1. Cu self-diffusion along the Σ7 (321)[-111] symmetric tilt grain boundary in fcc Cu: RPBE (remark: the same calculation in r2SCAN missed its lab check) E_vf of Cu 0.29 eV, self-interstitial formation energy E_f^SIA of Cu 0.44 eV